{"compound": "anti-ThCr2Si2-type La2BiO2", "system": "(100) facet, 6.1 Å thin film", "method": "DFT-PBE", "remark": "doubtful", "mean density of states in a window of roughly ±0.2 eV centred on EF [states/eV per atom]": 0.234}
{"compound": "monoclinic AlB2N3", "space_group": "Cc", "system": "(010) facet, 8.0 Å thin film", "method": "DFT (r2SCAN)", "average nearest-neighbour interatomic distance [Å]": 1.505, "film thickness measured between the outermost atomic centers [Å]": 6.262, "shortest interatomic distance [Å]": 1.421}
{"compound": "orthorhombic CoNi2Cu", "space_group": "Pmm2", "method": "DFT-PBEsol", "atomic volume [Å^3/atom]": 10.6}
{"compound": "monoclinic NbMoS4", "space_group": "Cm", "system": "two-dimensional crystal, layer count 2", "method": "PBE+D3(BJ)", "cleaving energy [J/m^2]": 0.62}
{"compound": "monoclinic CaBe2AsP", "space_group": "C2/m", "method": "DFT-PBE", "remark": "doubtful", "relative permittivity εr (electronic contribution, averaged over directions)": 10.02, "isotropically averaged refractive index n(λ → ∞)": 3.166}
{"compound": "NaH3SO5", "space_group": "Cc", "system": "N substituting for O (site 5 of 5), 5% N", "method": "DFT-PBEsol", "cell spin magnetic moment [Bohr magnetons]": 1}
{"compound": "GeSb2Te4", "system": "substitutional Bi on the Sb site (BiSb) (site 1 of 2) in a sheet, 1 out of 8", "method": "MS2", "remark": "doubtful", "electron affinity χ [eV]": 4.29}
{"compound": "orthorhombic ordered Sn0.5Ge0.5Se", "space_group": "Pmc21", "system": "neutral Ge monovacancy (VGe), 32-site supercell", "method": "rVV10", "mean outward displacement of first-shell atoms from the defect site [Å]": -0.010, "largest host-atom relaxation distance [Å]": 0.358}
{"compound": "trigonal ZrSiC2", "space_group": "P3m1", "system": "substitutional B on the C site (BC) (site 2 of 6), 1 out of 24", "method": "PET-OMat-S (machine-learned potential)", "ΔE_sub [eV]": 0.91}
{"compound": "rhombohedral Al3NO3", "space_group": "R-3m", "system": "substitutional C on the N site (CN), 1 out of 4", "method": "DFT-PBEsol", "maximum local spin moment [Bohr magnetons]": 0.360}
{"compound": "macedonite (PbTiO3)", "system": "neutral Li interstitial defect (Li(i)), 30-atom cell, μi = μi(pure element)", "method": "PET-OMat-S (machine-learned potential)", "remark": "doubtful: it relaxed to a cell whose proportions differ from the given one's by over 8%", "formation energy [eV]": -0.53}
{"compound": "orthorhombic PdSi", "system": "(010) facet, 13.8 Å thin film", "method": "DFT-PBEsol", "mean density of states in a window of roughly ±0.2 eV centred on EF [states/eV per atom]": 0.341}
{"compound": "Sr2HfSnO6", "space_group": "I4/m", "method": "DFT (LDA)", "remark": "doubtful", "hole conductivity effective mass (directional harmonic mean) [m_0]": 2.563}
{"compound": "monoclinic Pt3TeSe5", "space_group": "Cm", "method": "DFT (LDA)", "remark": "doubtful", "mean density of states in a window of roughly ±0.4 eV centred on EF [states/eV per atom]": 0.301}
{"compound": "trigonal ordered PbSi0.25Ge1.75", "space_group": "P3m1", "method": "DFT-PBE", "atomic volume [Å^3/atom]": 29.6}
{"compound": "monoclinic Co3Ir6Ag2Cu", "space_group": "Pm", "method": "SevenNet-l3i5 (machine-learned potential)", "atomic volume [Å^3/atom]": 13.8}
{"compound": "orthorhombic TiNbGe4", "space_group": "F222", "method": "DFT-PBE", "B0 [GPa]": 126}
{"compound": "tetragonal Li4NF", "space_group": "I41/a", "system": "(001) facet, 4.9 Å thin film", "method": "PBEsol+D3", "electron affinity χ [eV]": 1.15}
{"compound": "moncheite (PtTe2)", "system": "(10-10) facet, 7.0 Å thin film", "method": "PET-MAD-S 1.6 (machine-learned potential)", "surface energy γ [J/m^2]": 0.46}
{"compound": "rhombohedral ordered Si0.5Sn0.5", "space_group": "R3m", "system": "substitutional Sb on the Sn site (SbSn) (next to 4 Sn), 1 out of 16", "method": "DFT (r2SCAN)", "remark": "doubtful: it includes the strain energy of another functional's geometry", "ΔE_sub [eV]": 0.22}
{"compound": "InGaS3", "space_group": "R3c", "method": "DFT (LDA)", "atomic volume [Å^3/atom]": 19.4}
{"compound": "orthorhombic IrNiGaBi", "space_group": "Pmn21", "method": "DFT-PBEsol", "mean density of states in a window of roughly ±0.2 eV centred on EF [states/eV per atom]": 0.502}
{"compound": "W2Mo3S3Se7", "space_group": "Cm", "system": "sheet, 2 layers", "method": "r2SCAN+D3(BJ)", "remark": "doubtful", "electron affinity χ [eV]": 4.19}
{"compound": "orthorhombic TiSi", "space_group": "Cmmm", "system": "(010) facet, 10.3 Å thin film", "method": "MACE-MPA-0 (machine-learned potential)", "surface energy γ [J/m^2]": 1.23}